Computed values

Task: estimate the r²SCAN molecular dynamics result for the recoil ejection of O from the surface of reconstructed clean β-Ga2O3(010) (9.37 eV recoil of the topmost O atom (2 O-Ga bonds to the surface) at 25° to the outward normal, random open azimuth, 1.37 nm² supercell, 0 K, one trajectory).
Answer: greatest force pulling the O back 3.89 eV/Å, rise of the O at the greatest force 0.89 Å, angle of its flight from the normal (as the O comes clear) 60 degrees, kinetic energy of its lateral motion (as the O comes clear) 1.57 eV, kinetic energy of the slab (as the O comes clear) 0.58 eV and largest displacement in the slab (as the O comes clear) 0.55 Å

Task: estimate the RPBE on r²SCAN geometries result for Ru-site In in amorphous Ru72B28 (site-averaged) (remark: the same calculation in r2SCAN missed its lab check; a learned potential made the glass; some hops differ from the host atom's; only 1 site gave a value; sites were chosen for an easy hop of the host's atom).
Answer: activation energy of the vacancy hop relative to Ru's own (barrier difference less binding) -1.44 eV

Task: estimate the TASK on r²SCAN+rVV10 geometries result for 2H-stacked MoS2 (P63/mmc) in which oxygen substitutes for 2.08% of the sulfur atoms (impurity density 7.7×10²⁰ cm⁻³) (bulk layered material, ordered neutral dopants, lattice constants fixed at pristine r2SCAN+rVV10 values, SOC neglected) (remark: not checked against measurements).
Answer: number of free carriers per dopant in the host's bands 0.00

Task: estimate the r2SCAN result for a Ga atom (neighbours O at 1.81, 1.88 and 1.93 Å; nearest metal Ga at 2.79 Å; 1.62 Å from the defect) with the most spin in its sphere at an O vacancy with one H 3.0 Å away (charge 0; as H on metal; the missing O was bonded to 3 Ga; the metals nearest to the vacant site are Ga at 1.6 Å, Ga at 1.8 Å, Ga at 2.2 Å, Ga at 3.5 Å and Ga at 3.5 Å) in amorphous InGaO_x (In/Ga = 1/5) (remark: a learned potential made the glass; this form is never the stable one in HSE06).
Answer: net s spin on the atom (in its PAW sphere) 0.104 electrons, net p spin on the atom (in its PAW sphere) 0.105 electrons and net d spin on the atom (in its PAW sphere) 0.012 electrons